{"formula": "hydroxylated wz-ZnO(0001) (5.6 μ-OH nm⁻²)", "case": "surface O atom (bonded to Zn, and to In of the adsorbate; accepting an H bond from O; 0.6 Å above the adsorbate-free surface's top heavy atom) beside the adsorbed product of the step O-In(NMe2)2* + H2O → O-In(NMe2)(OH)* + HNMe2 (earlier: In(NMe2)3 monomer binds at O-H and loses NMe2 as HNMe2), adsorbate coverage of 0.92 per nm²", "xc": "r2SCAN ΔSCF on r2SCAN+rVV10 geometries", "remark": "its lab check passed, but had no case like this; the slab has an unscreened polarization field; the product may have lower forms", "final-state (screening) part of the O 1s shift (relative to the substrate's own line) [eV]": 0.00}